DFT results

When LiCuPu2S5 in Cmc21 is calculated with DFT-r2SCAN, the mean Bader basin volume (Li) is 3.4 Å³, the mean Bader basin volume (Cu) is 11.7 Å³, the mean Bader basin volume (Pu) is 18.8 Å³ and the mean Bader basin volume (S) is 23.2 Å³.
We ran r2SCAN+rVV10 on AuBiSb in C2 and found that its field gradient Vzz (Au) is 25.8 ×10²¹ V/m², its field gradient's asymmetry (Au) is 0.11, its quadrupole coupling size (Au) is 341 MHz and its highest NQR line (Au) is 171 MHz.
When Fe2P2O7 in P21/c (at 300 K) is calculated with r2SCAN+U, the lattice thermal conductivity within one 100 nm grain (c) is 1.5 W/(m K).
When ordered Ba0.5Sr1.5Zn in C2/m is calculated with DFT-r2SCAN, the plasma frequency is 1.68 eV, the rms Fermi velocity is 2.63 ×10⁵ m/s, the resistivity times mean free path is 58.5 ×10⁻¹⁶ Ω m², the lowest plasma frequency is 0.83 eV, the highest plasma frequency is 2.56 eV and the resistivity times mean free path along best axis is 30.2 ×10⁻¹⁶ Ω m².
We ran DFT-r2SCAN on BaIrCuGa2 in P4/mmm and found that its quadrupole coupling size (Ir) is 107 MHz and its highest NQR line (Ir) is 53.5 MHz.
We ran DFT-r2SCAN on GaMo4Se8 in F-43m and found that its other spins edge below the valence band top is 0.08 eV and its other spins edge above the conduction band bottom is 0.75 eV.
When NaLi2AsO4 in Pmn21 is calculated with DFT-r2SCAN, the switching barrier upper bound is 107 meV/atom, the polar well depth upper bound is 107 meV/atom and the non-polar reference's energy above the crystal is 107 meV/atom.
When Pd3Pt2Cu3 in Immm is calculated with DFT-r2SCAN, the field gradient Vzz (Pt) is 1.36 ×10²¹ V/m² and the field gradient's asymmetry (Pt) is 0.12.
We ran r2SCAN with HSE06 band edges on a scandium-on-aluminum antisite defect (Sc_Al) in ordered Sc0.25Al0.75N in Cm (site 2a at 0.75 0 0.42) and found that its transition level below conduction band (0/-1) is 0.05 eV.
When BaS3 in P21212 is calculated with r2SCAN+SOC (remark: The undoped crystal's own electrons and holes change the coefficient by 10 μV/K or more up to 10¹⁸ per cm³ at 900 K, and the second set's often at heavier doping and lower temperature too. Those values hang on the gap, and on giving electrons and holes the same relaxation time. r2SCAN usually makes a gap too narrow. HSE06 gives these bands a gap of 1.98 eV), the undoped carriers of each sign (600 K) is 7.8e+14 per cm³.
When Zn3Se2S in Cc is calculated with DFT-r2SCAN, the rms displacement at 298 K (S, a) is 0.092 Å, the rms displacement at 298 K (S, b) is 0.092 Å and the rms displacement at 298 K (S, c) is 0.092 Å.
When holes in TiCoRuAl in F-43m is calculated with HSE06+SOC, the Seebeck coefficient at 300 K (doping 1e+18 per cm³) is 482 μV/K, the Seebeck coefficient at 300 K (doping 1e+19 per cm³) is 289 μV/K, the Seebeck coefficient at 300 K (doping 1e+20 per cm³) is 125 μV/K and the Seebeck coefficient at 300 K (doping 1e+21 per cm³) is 33 μV/K.
When Pm on In's site in In4Sn3O12 in P1 (site 1a at 0 0 0, in the growth that favours it most) is calculated with r2SCAN with HSE06 band edges (remark: further charges may be stable), the formation energy with Fermi level in mid gap is 0.86 eV.
We ran r2SCAN with HSE06 band edges on interstitial Cu in coesite (SiO2) in C2/c (remark: further charges may be stable) and found that its zero phonon line (hole capture at charge -1) is 5.90 eV.
When La2CuCoO6 in P21/c is calculated with r2SCAN+U, the mean Bader basin volume (La) is 17.2 Å³, the mean Bader basin volume (Cu) is 7.4 Å³, the mean Bader basin volume (Co) is 7.0 Å³ and the mean Bader basin volume (O) is 11.4 Å³.
We ran DFT-r2SCAN on KZnB3O6 in P-1 (at 300 K) and found that its median free path (heat carriers) is 25 nm.